We ran r2SCAN+rVV10 on a surface N atom (bonded to 3 Al, and to Ga of the adsorbate; 0.1 Å above the adsorbate-free surface's top heavy atom; one of 2 alike) beside reacted GaMe3 (split into CH3Ga (on Al and N) and 2 × CH3 (on Al)) on bare (10-10) face of AlN (coverage 1.08 per nm²) (remark: other products may be lower) and found that its minimum N–Al bond length is 1.87 Å, its longest N–Al bond length is 1.94 Å and its surface–adsorbate N–Ga bond length is 1.96 Å.